Simulation summary

Task: estimate the r2SCAN result for Cu4AgPt2Ru [R-3m, no. 166] (+0.5% (11-20) biaxial strain).
Answer: electronic density of states near the Fermi level (within about 0.2 eV) 0.496 states/eV per atom, degree of spin polarisation around E_F -56.48 % and largest single-site spin moment (m_max) 1.736 μ_B

Q: What does vdW-DF-C09 give for CuAg3Se2 [R32, no. 155] (-1.5% (11-20) biaxial strain)?
A: The electronic density of states near the Fermi level (within about 0.2 eV) is 0.056 states/eV per atom, the strain-induced change in total energy is 1.933 meV atom⁻¹ and the mean biaxial stress (tension positive) is -1.032 GPa.